First-principles data

Q: What does PET-OMat-S (machine-learned potential) give for Rh4CuAl5 in P4/mmm (-1.2% biaxial strain in the (001) plane)?
A: The mean atomic volume is 13.4 Å³/atom.